Calculated properties

| Compound | System | Theory | Remark | Result |
|---|---|---|---|---|
| interstitial H near the interface of Al2O3 on GaN(0001) | 3.5 Å into the GaN from interface 2, the N face, (000-1), of GaN against Al2O3, bonded to 1 N at charge +1, bonded to 3 Ga at charge -1 | r²SCAN | one site in one model; shallow levels aren't counted; its depth differs with its charge | stable charge state q for E<sub>F</sub> anywhere in the GaN band gap 1 e |
| hydroxylated m-ZrO<sub>2</sub>(-111) with 4.5 bridging OH/nm² | reaction O-[C3H9Si]* + MoCl5 → O-MoCl4* + [C3H9Si]Cl at a full inhibitor layer of (dimethylamino)trimethylsilane (bound by SiMe3(NMe2) + H* → SiC3H9* + C2H7N; 3.0 per nm²), less one molecule per cell,, supercell area 1.33 nm², p<sub>gas</sub> = 10 Pa | transition-state theory on optB88-vdW//r2SCAN+rVV10 | not checked against measurements; an unconfirmed saddle; other bonds change too; with estimated vibrations | log10 of the net rate per site in s⁻¹ at 250 °C, ignoring competing reactions 1.0; log10 of the net rate per site in s⁻¹ at 400 °C, ignoring competing reactions 3.4; log10 of the net rate per site in s⁻¹ at 550 °C, ignoring competing reactions 3.0 |
| In-Zn-O in the amorphous phase (In:Zn at. ratio 1:1) | 11 O atoms (those within 4 Å of the defect) at an O vacancy holding one H (charge +1; as H on metal; the missing O was bonded to 1 In and 3 Zn; nearest metals Zn at 1.9 Å, Zn at 2.0 Å, Zn at 2.1 Å, Zn at 2.7 Å and In at 3.0 Å) | r²SCAN | not checked against measurements; a learned potential made the glass; includes a lasting rearrangement of the glass; without the cell's charged background, about 0.2 eV higher per unit of positive charge | mean O 1s binding energy shift in the initial-state approximation, relative to the same atoms without the defect 0.00 eV |
| gaseous Ni(allyl)2 | name: bis(allyl)nickel | ωB97M-V without VV10//ωB97X-D3(BJ) | - | permanent dipole moment (PDM) 0.00 D |
| gaseous SiCl2(CO) | - | PBE0-D3(BJ) | - | dipole moment of the molecule, μ 2.07 D; E(HOMO) -7.13 eV; calculated E<sub>LUMO</sub> − E<sub>HOMO</sub> 4.24 eV; E<sub>ZPVE</sub> 26.5 kJ mol⁻¹; S°(298 K) 350 J/(mol K); wavenumber of the strongest IR-active mode in the harmonic approximation 2191 cm⁻¹ |
| amorphous InGaZnO_x (In/Ga/Zn molar ratio 1/3/6) | 7 In atoms, pristine, quenched model 4 | r²SCAN | not checked against measurements; a learned potential made the glass | initial-state In 1s core-level shift (CLS) from the mean binding energy of all In sites, averaged over the 3 with 5 O nearest neighbours -0.05 eV; initial-state In 1s core-level shift (CLS) from the mean binding energy of all In sites, averaged over the 4 with 6 O nearest neighbours 0.04 eV |
| water attack facilitated by HF(aq) on the SiN_x model cluster Si(NHSiH<sub>3</sub>)<sub>2</sub>F-NHSiH<sub>3</sub> with rupture of the Si–N bond | extra explicit waters: 3, etchant: 1 M, mechanism: associative, path: alternative to the lowest found | PBE0-D3(BJ)/SMD//B3LYP-D4 | this method missed its lab check; ωB97M-V's Si-N barriers are far below those from measured etch rates | largest free energy barrier at 25 °C measured from the reactants or any preceding minimum 60.8 kJ mol⁻¹ |
| chromium–germanium neutral-atom pair in isolation | lowest electronic state found, relative to the separated-atom limit | scalar-relativistic r2SCAN | not checked against measurements | interatomic potential at 0.6 Å 679.7 eV; interatomic potential at 0.7 Å 404.3 eV; interatomic potential at 0.8 Å 252.3 eV; interatomic potential at 0.9 Å 158.9 eV; interatomic potential at 1 Å 100.4 eV; interatomic potential at 1.1 Å 63.43 eV |
| amorphous InGaZnO_x (In/Ga/Zn molar ratio 10/1/1) | In atom (bonded to 5 O at 2.01 to 2.23 Å), pristine, quenched model 2 | HSE06 on r2SCAN geometries | such values missed their lab check, which had only other elements; a learned potential made the glass | ¹¹⁵In nuclear quadrupole coupling constant (C_Q) 360 MHz |
| Zr(NMe2)4 adsorbed on amorphous HfO2 with 6.7 OH per nm² | coverage 0.84 per nm², reacted: ZrC8H25N4 (with H from the surface, on Hf and O) | rev-vdW-DF2//r2SCAN+rVV10 | not checked against measurements; one small patch, and a learned potential made the glass; other products may be lower | reactive adsorption energy E<sub>ads</sub> vs. gas-phase adsorbate (more negative = stronger binding) -2.41 eV |
| clean (110) facet of W | reaction [CH3O3S]* + Hf(NMe2)4 → NMe2* + [CH3O3S]Hf(NMe2)3* (Hf(NMe2)4 = tetrakis(dimethylamido)hafnium) at a full inhibitor layer of methanesulfonic acid (bound by MeSO3H → CH3SO3* + ½ H2; 6.1 per nm²), less one molecule per cell,, supercell area 1.48 nm², p<sub>gas</sub> = 10 Pa | transition-state theory on r2SCAN+rVV10 | not checked against measurements; a lower path may exist; an unconfirmed saddle; its electronic state is in doubt; the product can fall back, so it assumes a further step that takes 1 s; with estimated vibrations | log10 of the net rate per site in s⁻¹ at 150 °C, ignoring competing reactions -25.5; log10 of the net rate per site in s⁻¹ at 250 °C, ignoring competing reactions -24.4; log10 of the net rate per site in s⁻¹ at 350 °C, ignoring competing reactions -23.7 |
| silicon–zinc neutral-atom pair in isolation | lowest-lying state found, central collision (b = 0), energy in the centre-of-mass frame | scalar-relativistic LDA | not checked against measurements | turning-point distance for a collision energy of 1000 eV 0.4655 angstrom; turning-point distance for a collision energy of 3000 eV 0.3111 angstrom |